DFT results

DFT-r2SCAN gives Ba4Sb3AsO14 (C2/m) (remark: doubtful: the cell and its end members may not have kept one structure) a ΔE<sub>mix</sub> vs. Imma Ba<sub>2</sub>Sb<sub>2</sub>O<sub>7</sub> and Imma Ba<sub>2</sub>As<sub>2</sub>O<sub>7</sub> of -9.090 meV atom⁻¹.